DFT results

compound & space group & system & method & remark & result \\
\hline
diamond cubic Si & Fd-3m & interstitial C atom paired with a substitutional Te dopant, net spin 1 μB at charge +1 and 0 μB at charge 0 & r2SCAN + one-dimensional multiphonon theory with HSE06 coupling & other routes probably dominate; such values missed their lab check badly, and real capture can be far faster & direct nonradiative multiphonon electron capture cross section at T = 300 K, initial charge state +1 1.4e-18 cm² \\
tetragonal HfO2 (P42/nmc) whose cation sites are 3.12% La and 3.12% Y and whose O sites are 1.56% vacant for charge compensation & - & stress-free, one quasi-random Hf30LaYO63 cell & r2SCAN & not checked against measurements; the tetragonal cell is distorted, and is tetragonal only on average & mean high-frequency relative permittivity 4.68 \\